First-principles data

| Crystal | Space group | Case | Functional | Remark | Result |
|---|---|---|---|---|---|
| AgAlO₂ | Pna2₁ | Mn atom occupying an Al lattice site (Mn(Al)) | DD-RSH-CAM | further charges may be stable | trap level Et − Ev (1+/0) 1.13 eV; trap depth Ec − Et (1+/0) 2.77 eV |
| BaSe3 | P-421m | O on Se's site, site 4e at 0.19 0.69 0.48 | r2SCAN+rVV10 with HSE06 band edges | - | trap level Et − Ev (1+/0) 0.33 eV; trap depth Ec − Et (1+/0) 1.58 eV; trap level Et − Ev (0/2-) 1.68 eV; trap depth Ec − Et (0/2-) 0.24 eV |
| Li₅AlO₄ | Pbca | Mg atom occupying an Al lattice site (Mg(Al)) | r2SCAN with HSE06 band edges | further charges may be stable | trap level Et − Ev (0/1-) 2.17 eV; trap depth Ec − Et (0/1-) 4.46 eV |
| low quartz (SiO₂) | - | Li–S defect pair (Liᵢ–S(O)) | DFT-HSE06 | S_O–Li_i(+1) is lower with its parts further apart; the host may rearrange around S_O–Li_i(-1) | trap level Et − Ev (1+/1-) 6.15 eV; trap depth Ec − Et (1+/1-) 1.64 eV |
| stannite Ag₂CdSnS₄ | - | Cd-on-Ag antisite defect (Cd(Ag)) | r2SCAN+rVV10 with HSE06 band edges | further charges may be stable | trap level Et − Ev (1+/0) 1.29 eV; trap depth Ec − Et (1+/0) 0.02 eV |
| Ba₄RhSbO₈ | Cmmm | N atom occupying an O lattice site (N(O)), 8o site at (0.25, 0, 0.26) | DD-RSH-CAM | - | trap level Et − Ev (1+/0) 1.44 eV; trap depth Ec − Et (1+/0) 1.93 eV; trap level Et − Ev (0/1-) 2.31 eV; trap depth Ec − Et (0/1-) 1.06 eV |
| BaAl2O4 | P6322 | O vacancy, site 2c at 1/3 2/3 0.25 | r2SCAN with HSE06 band edges | further charges may be stable; The perfect crystal gains by a distortion that a defect or a carrier set off in another calculation, so it is probably unstable at 0 K, and these numbers are for the undistorted form | trap level Et − Ev (2+/1+) 2.72 eV; trap depth Ec − Et (2+/1+) 2.89 eV; trap level Et − Ev (1+/0) 3.25 eV; trap depth Ec − Et (1+/0) 2.36 eV |
| BiSc(BO3)2 | R-3 | interstitial H | DFT-HSE06 | - | trap level Et − Ev (1+/1-) 3.31 eV; trap depth Ec − Et (1+/1-) 1.82 eV |